compound; space group; functional; average DOS within approximately ±0.2 eV of the Fermi level [states/eV per atom]; mean magnitude of the group velocity on the Fermi surface [10⁵ m/s]
TiZnMg2; P4/mmm; HSE03; 0.591; 4.344